[the study of a defect in DD-RSH-CAM (with r²SCAN's lattice and size correction)] InAlO3 in Pnma, no. 62, H_i defect: H⁺ interstitial formation energy for EF at the top of the valence band (DD-RSH-CAM, chemical potential set by H2 gas) = -2.59 eV